DFT results

Calculations on dicarbonyl(cyclopentadienyl)(ethyl)ruthenium adsorbed on a full inhibitor layer of butanethiol (bound by BuSH → C4H9S* + ½ H2; 5.7 per nm²), less one molecule per cell, on clean Ru(0001) (1.57 nm² cell) with r²SCAN+rVV10 (remark: not checked against measurements) yield an E_ads of the molecule (negative = bound) of -0.60 eV.

With r2SCAN meta-GGA, we obtain for an O atom (bonded to 2 In, 1 Ga and 1 Zn; 3.69 Å from the defect) at an O vacancy holding one H (charge -1; as H on metal; the missing O was bonded to 1 In, 1 Ga and 1 Zn; nearest metals Ga at 1.4 Å, In at 1.7 Å, Zn at 2.2 Å, Zn at 3.3 Å and In at 3.5 Å) in amorphous InGaZnO4 (remark: not checked against measurements; a learned potential made the glass; metals trap two of the electrons, and in HSE06 such forms are almost never as stable as charge +1; without the cell's charged background, about 0.2 eV higher per unit of positive charge; with the core hole its sign may differ) an initial-state chemical shift of the O 1s binding energy from its mean in the defect-free film of -0.20 eV and a defect-induced initial-state shift in the O 1s binding energy of the same atom of 0.08 eV.

Calculations on the reaction N-H* + HfCp(NMe2)3 → N-Hf(C5H5)(NMe2)2* + HNMe2 (HfCp(NMe2)3 = (cyclopentadienyl)tris(dimethylamido)hafnium) at a full inhibitor layer of butylamine (bound by BuNH2 → C4H11N*; 1.7 per nm²), less one molecule per cell, on amorphous Si3N4 with 4.3 NH2 and 4.3 NH per nm² (1.16 nm² cell) with optB88-vdW//r²SCAN+rVV10 (remark: not checked against measurements; a spectator ligand has slipped on or left its metal; its edge-sharing tetrahedra may be unusually reactive; one patch of a glass that a learned potential made; the slab has a lower form) yield a reaction energy before product desorption, relative to the separated reactants of -1.20 eV.

With r²SCAN with HSE06 band edges, we obtain for interstitial Si in hexagonal La2O3 (remark: a lower state may be missing; such peaks were too low in GaN) an emission peak energy for radiative hole capture in charge state 0 of 2.97 eV.

With r²SCAN+rVV10, we obtain for the ClF3 adsorption complex on Si0.5Ge0.5(100)-(2x1) at an hydrogen coverage of one atom per dimer atom (coverage 0.82 per nm², intact) (remark: not checked against measurements; one random arrangement of the alloy; at best metastable, as a reacted form is lower in r2SCAN+rVV10) an adsorption energy, negative when adsorption is favourable of -0.55 eV.

Calculations on a surface Mo atom (bonded to H and 10 Mo, and to C of the adsorbate; level with the adsorbate-free surface's top heavy atom; one of 4 alike) beside intact adsorbed HfCp2Me2 on bare Mo(110) (coverage 0.89 per nm²) with RPBE ΔSCF on r²SCAN+rVV10 geometries (remark: its lab check passed, but had no case like this; partly dissociated, with a bond stretched by over 18%; at best metastable, as a reacted form is lower) yield a BE(Mo 3d5/2) relative to the Fermi edge with single-line experimental calibration of 227.73 eV and a Mo 3d5/2 binding energy shift relative to the substrate peak of -0.17 eV.

With r2SCAN meta-GGA, we obtain for a P-on-O substitution in monoclinic HfO2 (P21/c) (on the O site with 4 Hf neighbours at a mean 2.20 Å, net spin 0 μB at charge +5 and 1 μB at charge +4, in a metastable form at charge +5) (remark: it has rearranged away from the named sites; one charge is never the lowest (negative U); an unsure charge correction; one vibration describes it poorly; the host also self-traps holes; such barriers missed their lab check, and real ones can be far lower) a hole capture barrier E_b (classical, CCD, initial charge state q = +4) of 0.10 eV and a Marcus activation energy for hole capture by the defect in charge state +4 of 0.07 eV.

With r²SCAN+rVV10, we obtain for a vacuum-separated ZrO2 (110) slab containing 5 cation planes and constructed from the non-centrosymmetric orthorhombic structure (space group Pca2_1) (polar axis c, bare) (remark: not checked against measurements) an average cation Bader charge in cation layer 1 (counted from the surface with the higher vacuum level) of 2.59 e, an average cation Bader charge in cation layer 2 (counted from the surface with the higher vacuum level) of 2.66 e, an average cation Bader charge in cation layer 3 (counted from the surface with the higher vacuum level) of 2.68 e, an average cation Bader charge in cation layer 4 (counted from the surface with the higher vacuum level) of 2.67 e and an average cation Bader charge in cation layer 5 (counted from the surface with the higher vacuum level) of 2.59 e.

Calculations on Mo-doped SnO2 (P42/mnm, 6.25% of Sn sites substituted, 1.7×10²¹ cm⁻³) (periodic array of neutral dopants, at the undoped r2SCAN lattice, no spin-orbit coupling) with TASK on r²SCAN geometries (remark: not checked against measurements) yield a mean energy of the second-lowest majority-spin Mo d level in the conduction band (above the valence band edge) of 6.23 eV, a bottom of the second-lowest majority-spin Mo d level in the conduction band (above the valence band edge) of 5.86 eV, a top of the second-lowest majority-spin Mo d level in the conduction band (above the valence band edge) of 6.40 eV, a filling of the second-lowest majority-spin Mo d level in the conduction band of 0.0 % and a share on Mo of the second-lowest majority-spin Mo d level in the conduction band of 42 %.

Calculations on one C atom captured by the Co monovacancy in CoSi (P213) (C next to 2 Co and 4 Si) with RPBE on rescaled r²SCAN geometries (remark: not checked against measurements) yield an interstitial C–vacancy binding energy without zero-point correction (positive = attractive) of 0.61 eV and a C–vacancy binding energy (relative to interstitial C, positive for attraction, with r2SCAN ZPE correction) of 0.64 eV.

With ωB97M-V/SMD//B3LYP-D4, we obtain for SiGe cluster model GeH(SiH3)(OH)-H undergoing Ge-H oxidation by aqueous HO2⁻ (3 further explicit waters, etchant at 1 mol/L, multistep oxidation) (remark: this method missed its lab check; probably too high, as this functional overestimates saddles with a long O-O bond) an electronic energy of the second transition state relative to the separated reactants (H-O forms, Ge-H breaks and O-O breaks) of 62.3 kJ/mol.

With r2SCAN meta-GGA, we obtain for a Zr atom (bonded to 5 O at 1.94 to 2.32 Å; 3.4 Å into the amorphous ZrO2 from the electrode's outer plane) in a stack of amorphous ZrO2 sandwiched between TiN(001) electrodes with 5.2 additional O atoms/nm² (remark: one small model of the interface) a ground-state net Bader charge on the zirconium atom of 2.64 e and an occupancy gain of the atom carrying the core hole (states within about ±1 eV of E_F) of 0.44.

Calculations on a free-standing (100) film of 6 cation layers cut from monoclinic (P21/c) Hf0.5Zr0.5O2 (Hf and Zr in alternate planes, with 2 × (O added as a peroxide) on each face per 27 Å² cell) with r²SCAN+rVV10 (remark: not checked against measurements) yield an average Bader charge on the cations of cation plane 1, counting inwards from the surface (mean of the two sides) of 2.59 e, an average Bader charge on the cations of cation plane 2, counting inwards from the surface (mean of the two sides) of 2.66 e and an average Bader charge on the cations of cation plane 3, counting inwards from the surface (mean of the two sides) of 2.66 e.

Calculations on the second transition state in the aqueous cleavage of the Si-N bond of Si(NH2)2(OH)-NHSiH3 (a cluster model of silicon nitride) by water (3 further explicit waters, in pure water, associative path; at this point: 2 H transfers) with B3LYP-D4/C-PCM yield a Si(central)–N(leaving) bond length of 1.742 angstrom and an imaginary frequency magnitude of 930 cm-1.

With PBEsol on rescaled r²SCAN geometries, we obtain for an isolated 1.28 nm thick (100) slab of NiSi (Pnma) (20 atomic layers, both faces Si-terminated and cut 0.87 Å above the next Ni layer, 300 K, current along [010]) (remark: not checked against measurements) a ballistic conductance per unit width at E − E_F = -0.2 eV of 10.3 G₀/nm, a ballistic conductance per unit width at E − E_F = -0.1 eV of 9.99 G₀/nm, a ballistic conductance per unit width at E − E_F = +0.1 eV of 7.92 G₀/nm and a ballistic conductance per unit width at E − E_F = +0.2 eV of 8.56 G₀/nm.

Calculations on Rh(111) with an adlayer of H atoms (1.01 nm² cell) with r²SCAN+rVV10//rev-vdW-DF2 (remark: the slab's lower magnetic state isn't used) yield an adsorbate formation energy averaged over the layer, 1.0 nm⁻², with the chemical potential set by H2(g) of -0.64 eV, an adsorbate formation energy averaged over the layer, 4.0 nm⁻², with the chemical potential set by H2(g) of -0.64 eV, an adsorbate formation energy averaged over the layer, 6.0 nm⁻², with the chemical potential set by H2(g) of -0.63 eV, an adsorbate formation energy averaged over the layer, 7.9 nm⁻², with the chemical potential set by H2(g) of -0.63 eV, an adsorbate formation energy averaged over the layer, 9.9 nm⁻², with the chemical potential set by H2(g) of -0.62 eV and an adsorbate formation energy averaged over the layer, 11.9 nm⁻², with the chemical potential set by H2(g) of -0.62 eV.

With LAK on r²SCAN geometries, we obtain for a Zn atom (bonded to 4 O; 3.49 Å from the defect) at an O vacancy (charge +2; the missing O was bonded to 1 In and 3 Zn; nearest metals Zn at 2.2 Å, Zn at 2.6 Å, In at 2.7 Å, Zn at 2.7 Å and Zn at 3.3 Å) in amorphous In-Ga-Zn oxide (In:Ga:Zn = 3:1:1) (remark: such values missed their lab check; a learned potential made the glass) a ⁶⁷Zn NQCC (C_Q) of 38.5 MHz.

Calculations on a Si interstitial in Ni2Si (Pnma) with r²SCAN + transition-state theory with r²SCAN vibrations (remark: this method missed its lab check on diffusion in compounds; its lowest form is Si on Ni's site plus Ni interstitial) yield a log10 of the defect diffusion coefficient along the a axis in cm²/s at 300 °C of -9.4.

With rev-vdW-DF2//r²SCAN+rVV10, we obtain for the reaction SiMe3Cl → SiMe3* + Cl* (dissociative adsorption) on bare TiN(100) (1.16 nm² cell) (remark: not checked against measurements) an E(product) − E(separated reactants) of -0.65 eV and a reaction energy ΔE, separated reactants → product, at the most favorable site found of -1.11 eV.

With r2SCAN meta-GGA, we obtain for the (32-52) twin boundary in WC-type MoP a largest interstitial void radius, measured to the nearest nucleus of 2.20 angstrom.

Calculations on the etch step (*O)2SiF2 + CHF3(g) → (*O)SiF3 + *OCHF2 (CHF3 breaking the Si-O back bond) on α-quartz SiO2(0001) with 9.7 geminal silanols per nm² (1.44 nm² cell) with HSE06-D3(BJ)//r²SCAN+rVV10 yield a calculated E_g of the thin slab before reaction, surface states included of 7.41 eV, a highest occupied level of the slab relative to the vacuum level before reaction of -9.11 eV, an energy of the lowest unoccupied state of the initial slab, referenced to vacuum of -1.70 eV, a calculated E_g of the thin slab at the TS, surface states included of 4.34 eV and a calculated band gap of the thin slab with adsorbed products, including surface states of 7.47 eV.

With r²SCAN+rVV10, we obtain for K adatom on free-standing 1H-WS2 monolayer with a WS_3 vacancy cut from the upper face, one W removed with three of its S neighbours (where it lands from below) an atoms-in-molecules (AIM) charge on K of 0.88 e, a Hirshfeld atomic spin moment, K of 0.01 Bohr magnetons, a spin moment of the whole cell (N↑ − N↓) of 1 Bohr magnetons, a nearest-neighbor K–S distance of 3.29 angstrom and a nearest-neighbor K–W distance of 3.71 angstrom.

Calculations on the reaction ScCp2Cl(g) + 11/2 [AlH(CH3)2]2(g) → Al3Sc(s) + 2 AlCp(g) + 5 Al(CH3)3(g) + AlCl(g) + 2 H2(g) + 7 CH4(g) with optB88-vdW//rev-vdW-DF2 (remark: this method missed its lab check, putting depositions too far uphill) yield an electronic energy change of the reaction, ΔE of 3.99 eV, a free energy change of the reaction at 200 °C, 1 bar of each gas of -2.34 eV, a free energy change of the reaction at 300 °C, 1 bar of each gas of -3.65 eV and a free energy change of the reaction at 400 °C, 1 bar of each gas of -4.94 eV.

Calculations on the gas-phase reaction [SnCl4]2 → 2 SnCl4 with ωB97M(2)//PBE0-D3(BJ) (remark: the dimer is a loose pair) yield a dissociation enthalpy (T = 298 K) of 12.8 kJ mol⁻¹.